{"formula": "Be1 Te1 Zr1", "sg": "Cmcm, no. 63", "xc": "r2SCAN meta-GGA", "theoretical density [g/cm³]": 5.96, "energy above the lowest-energy combination of other phases [meV/atom]": 5, "DOS at EF [per eV per atom]": 0.23}
{"formula": "Ag3Ga2P3", "sg": "P3", "xc": "r²SCAN+rVV10", "mean atomic volume [Å³ per atom]": 19.1}